formula	space group	case	functional	theoretical energy band gap [eV]
NaZnAsO4	I-4, No. 82	(100) surface, 12.8 Å film	HSEsol	4.32
Fe5Ni	-	film, in (010) orientation,, about 15 Å thick ({110} on the underlying cubic axes), with Ru for the outermost Fe	HSE06	0.00